Calculated properties

Task: estimate the r²SCAN+rVV10 result for NaCd2ScCl8 [P2/m].
Answer: hole mass along an axis tilted 17° from [101] 2.6 mₑ, hole effective mass along b 7.6 mₑ and hole mass along an axis tilted 13° from [10−1] 9.9 mₑ

Task: estimate the r2SCAN result for CaSbF₅ [C2/c].
Answer: c-axis hole mass mh,c 0.90 mₑ, effective mass of holes normal to the (100) plane 1.4 mₑ and hole effective mass along b 1.7 mₑ

Q: What does r²SCAN+rVV10 give for ordered Sr₀.₅Ca₀.₅P [P-62m]?
A: The valence-band hole effective mass within the ab plane is 0.76 mₑ and the c-axis hole mass mh,c is 0.43 mₑ.

Task: estimate the r²SCAN+rVV10 result for C₁₀H₁₀F₂O₄S₂ [P-1].
Answer: m* of holes at 2° from the a-axis 5.5 mₑ

Task: estimate the r²SCAN+rVV10 result for C₃H₉N₃O₃ [P-1].
Answer: hole mass along an axis tilted 2° from [110] 9.0 mₑ and hole mass along an axis tilted 3° from [1−10] 16 mₑ

Task: estimate the r2SCAN result for Rb₂SiH₄ [P2₁/m].
Answer: hole eff. mass (6° from bc-plane normal) 1.0 mₑ, hole effective mass at 6° from the c axis 3.7 mₑ and hole effective mass along b 5.9 mₑ

Q: What does r2SCAN give for Ca₃Ge₂P₄ [P2₁/c]?
A: The hole effective mass along b is 0.55 mₑ, the hole mass along an axis tilted 14° from [101] is 0.58 mₑ and the hole mass along an axis tilted 14° from [10−1] is 1.1 mₑ.

Q: What does r2SCAN give for AgIrF₅ [C2/c]?
A: The hole eff. mass (3° from bc-plane normal) is 3.1 mₑ and the hole effective mass at 3° from the c axis is 6.7 mₑ.

Task: estimate the r2SCAN result for LiMgF₃ [R3c].
Answer: valence-band hole effective mass within the ab plane 13 mₑ and c-axis hole mass mh,c 4.2 mₑ

Task: estimate the r²SCAN+rVV10 result for C₁₈H₁₆N₂O₄ [P-1].
Answer: hole eff. mass (21° from bc-plane normal) 5.0 mₑ, hole mass along an axis tilted 17° from [11−1] 12 mₑ and hole effective mass at 19° from the c axis 21 mₑ

Q: What does r2SCAN give for Ag7NbS6 [P1]?
A: The hole mass along an axis tilted 11° from [101] is 1.1 mₑ, the hole mass along an axis tilted 26° from [110] is 2.1 mₑ and the hole mass along an axis tilted 24° from [111] is 2.9 mₑ.

Q: What does r2SCAN give for BiIrS [Pca21]?
A: The hole effective mass along b is 0.48 mₑ, the mh* (∥ a) is 0.56 mₑ and the c-axis hole mass mh,c is 0.86 mₑ.

Task: estimate the r²SCAN+rVV10 result for C₄H₅O₂N₃ [P2₁].
Answer: mh* (∥ a) 1.6 mₑ and hole effective mass along b 11 mₑ

Q: What does r²SCAN+rVV10 give for C₆H₂₂Cl₇N₄Rh [C2/c]?
A: The c-axis hole mass mh,c is 19 mₑ and the hole effective mass along b is 42 mₑ.

Task: estimate the r2SCAN result for Ho2Ge2O7 [P41212].
Answer: valence-band hole effective mass within the ab plane 22 mₑ and c-axis hole mass mh,c 9.1 mₑ

Q: What does r²SCAN+U give for Mg₁₄MnFeO₁₆ [Pmmm]?
A: The mh* (∥ a) is 8.8 mₑ.

Task: estimate the r²SCAN+rVV10 result for C6H6Li2O6 [C2/m].
Answer: hole effective mass at 6° from the c axis 6.1 mₑ, hole effective mass along b 21 mₑ and hole eff. mass (6° from bc-plane normal) 36 mₑ

Task: estimate the r2SCAN result for Ca₂PtH₄ [Pmmn].
Answer: c-axis hole mass mh,c 0.83 mₑ, mh* (∥ a) 1.2 mₑ and hole effective mass along b 8.1 mₑ

Q: What does r²SCAN+rVV10 give for ordered YAgTe₀.₅Se₁.₅ [Cm]?
A: The hole eff. mass (17° from bc-plane normal) is 0.43 mₑ, the hole effective mass along b is 0.50 mₑ and the hole effective mass at 17° from the c axis is 0.56 mₑ.

Task: estimate the r²SCAN+U result for MgV₃O₄F₄ [Pm].
Answer: hole effective mass along b 5.3 mₑ and mh* (∥ a) 13 mₑ

Q: What does r2SCAN give for SrLuIO₆ [P-31c]?
A: The valence-band hole effective mass within the ab plane is 4.1 mₑ and the c-axis hole mass mh,c is 8.8 mₑ.

Q: What does r²SCAN+rVV10 give for Rb₄LuSbCl₁₂ [P4/mmm]?
A: The valence-band hole effective mass within the ab plane is 1.2 mₑ.

Task: estimate the r2SCAN result for RbCu₂(SO₄)₂(OH)·H₂O [Cm].
Answer: hole effective mass along b 5.3 mₑ and m* of holes at 8° from the a-axis 6.0 mₑ

Task: estimate the r²SCAN+U result for RaCe₂VO₅ [Immm].
Answer: mh* (∥ a) 6.2 mₑ, c-axis hole mass mh,c 7.0 mₑ and hole effective mass along b 18 mₑ